Computed values

[GGA-PBE] Ga1 Hf2 Si1 (space group #31), (100) surface plane, d_slab = 7.4 Å: E_vac − E_F = 4.03 eV
[GGA-PBEsol] Ni1 Pt1 V1 (space group #44), (010) surface plane, d_slab = 5.5 Å: E_vac − E_F = 4.58 eV
[GGA-PBE] zinc-blende GaSb (space group F-43m), (110) surface, 8.6 Å film (remark: doubtful: it includes the strain energy of another functional's geometry): surface energy γ = 0.42 J m-2
[vdW-DF-cx] CdHgZn2S4 (space group P3m1), (11-20) surface, 4.0 Å film: ionization energy = 5.93 eV